Simulation summary

GeH(SiH3)2-H + CH3CO3H reaction in water (Ge-H bond oxidation, SiGe cluster model), 3 additional explicit water molecules, 1 M etchant, single-step oxidation; ωB97M-V/C-PCM//B3LYP-D4 (remark: this method missed its lab check; B3LYP-D4 and ωB97M-V disagree, so the saddle may be misplaced; probably too high, as this functional overestimates saddles with a long O-O bond; ωB97M-V's barriers for Ge and SiGe are far above those from measured etch rates); activation free energy at 25 °C (largest rise from the reactants or any earlier minimum): 142.0 kJ mol⁻¹; lg(k/s⁻¹) per bond from Eyring theory at 25 °C and c(etchant) = 1 mol/L: -12.1
polar orthorhombic (Pca21) ZrO2 with Sr on 3.12% of the cation sites and compensating vacancies on 1.56% of the O sites, (111) film, +2% biaxial strain, one Zr31SrO63 SQS; r2SCAN (remark: not checked against measurements); direction-averaged clamped-strain static permittivity: 29.0; clamped out-of-plane dielectric constant of the film (static): 28.1; direction-averaged optical permittivity: 4.95; κ along the long axis a (static, fixed strain): 23.3; b-axis static k value at fixed strain: 30.8; ε_c at fixed strain (static, polar axis): 33.0
amorphous SiO2 film surface with an areal OH density of 4.1/nm², reaction O-H* + Mo(NMe2)4 → O-Mo(NMe2)3* + HNMe2 (Mo(NMe2)4 = tetrakis(dimethylamido)molybdenum) at a full inhibitor layer of (dimethylamino)trimethylsilane (bound by SiMe3(NMe2) + H* → SiC3H9* + C2H7N; 2.8 per nm²), surface cell area 1.45 nm²; ωB97M-V//r2SCAN+rVV10 (remark: not checked against measurements; one patch of a glass that a learned potential made; the slab has a lower form); reaction energy to the adsorbed products, relative to the separated reactants: 0.74 eV; energy of the separated products relative to the separated reactants: 0.40 eV
breakup of surface-bound SiHF into surface-bound SiF and H fragments on (021)-oriented, Si-terminated C49 TiSi2 (crystal axes chosen so that a < c < b); harmonic transition-state theory on RPBE//rev-vdW-DF2; log10 k_fwd (s⁻¹) at 200 °C: 10.1; log10 k_fwd (s⁻¹) at 300 °C: 10.6; log10 k_fwd (s⁻¹) at 400 °C: 11.0; lg(k_rev/s⁻¹) at 300 °C, site-normalised, unit coverages: 6.9
cubic Y2O3, Ga diffusing interstitially, path: the lowest for long-range travel, charge +1; r2SCAN (remark: a rival form or path lies close; not checked against measurements); ΔV_m (> 0 if the migration barrier rises under compression): 5.7 Å3; dE_m/dε for in-plane biaxial strain, (001) plane (ε > 0 in tension, min. over orientations): -101 meV/%; maximum ∂E_m/∂ε_biax over orientations, (001) plane, tensile strain positive: 15 meV/%; lower limit over orientations of the slope of hopping barrier versus tensile strain, uniaxial loading along [110]: -41 meV/%; largest (most positive) strain coefficient of the migration energy among orientations, under uniaxial tension along [110]: 13 meV/%
single H2O inserted into amorphous In-Ga-Zn oxide (1:1:4 cation ratio) as an intact molecule or an OH pair, at a site beside a void where it rests at charge 0 as two hydroxyls, with O bonded to In at 2.12 Å, In at 2.23 Å, and O bonded to Zn at 1.97 Å, In at 2.20 Å, Zn at 2.43 Å; r2SCAN (remark: a learned potential made the glass; not checked against measurements, and a related check on crystals missed; one site in one model; includes a lasting rearrangement of the glass); energy of the dissociated state (two OH groups) relative to the molecular state: -0.52 eV
am-Al2O3 with a surface OH concentration of 7.2 per nm², C atom (bonded to O and Co; one of 2 alike) of intact adsorbed CoCp(CO)2, θ = 0.90 nm⁻²; r2SCAN on r2SCAN+rVV10 geometries (remark: one small patch, and a learned potential made the glass; the surface is metastable, as it has a lower form); ground-state Bader charge of C: 0.98 e; QTAIM charge of C in the presence of the core hole, including the hole's charge: 0.42 e; increase in the adsorbate's Bader electron population with the core hole (an overestimate of the charge transfer): 0.08; spread of the C 1s initial-state shifts across like atoms (highest minus lowest): 0.31 eV
a-InGaZnO4 at a low density of 4.75 g/cm³, O atom (neighbours Ga at 1.84 Å (which has 4 O), In at 2.08 Å (5 O), In at 2.13 Å (5 O)), defect-free quenched configuration #4; r2SCAN ΔSCF (remark: not checked against measurements; a learned potential made the glass); O 1s BE shift vs. mean O BE of the defect-free film: -0.17 eV